Crystal	Case	Theory	Remark	¹⁷⁷Hf A-tensor eigenvalue of smallest magnitude [MHz]	Hafnium-177 hyperfine interaction tensor eigenvalue with the middle absolute value [MHz]	Principal component of A(¹⁷⁷Hf) with the largest absolute value [MHz]
m-HfO₂	copper–scandium defect pair (Cuᵢ–Sc_Hf), charge +1, spin 1/2, about C1 symmetry, nucleus: Hf with 7 O at 2.05 to 2.22 Å and 1 Cu at 2.59 Å, 2.59 Å from the atom with the most spin	HSE06	hardly checked against measurements for such a metal; the isotropic part lacks core polarization	-4.63	-4.98	-5.65